{"compound": "LuHf2O5I", "space_group": "P21/c", "method": "r²SCAN", "bulk modulus [GPa]": 57}
{"compound": "Ti5W4O12(PO4)7", "space_group": "No. 1", "method": "r2SCAN+U", "bulk modulus [GPa]": 61}
{"compound": "ReAlSi", "space_group": "No. 129", "method": "r²SCAN", "bulk modulus [GPa]": 223}
{"compound": "Al3MoO6", "space_group": "No. 155", "method": "r2SCAN+U", "bulk modulus [GPa]": 239}
{"compound": "BaTm2Te4", "space_group": "Pnma", "method": "r2SCAN+rVV10", "bulk modulus [GPa]": 46}
{"compound": "CaZr2O4", "space_group": "Cmcm", "method": "r²SCAN", "bulk modulus [GPa]": 162}
{"compound": "Pa2SnO6", "space_group": "C2/c", "method": "r²SCAN", "bulk modulus [GPa]": 114}
{"compound": "LiAlGeTe4", "space_group": "No. 82", "method": "r²SCAN", "bulk modulus [GPa]": 22}
{"compound": "CuAl2O3(OH)", "space_group": "No. 31", "method": "r2SCAN+D4", "bulk modulus [GPa]": 160}
{"compound": "HfTa3Ge4Sb3Te", "space_group": "No. 99", "method": "r²SCAN", "bulk modulus [GPa]": 124}
{"compound": "PbZr2O6", "space_group": "Pc", "method": "r²SCAN", "bulk modulus [GPa]": 145}
{"compound": "Re5IrAl7", "space_group": "No. 107", "method": "GGA-PBEsol", "bulk modulus [GPa]": 220}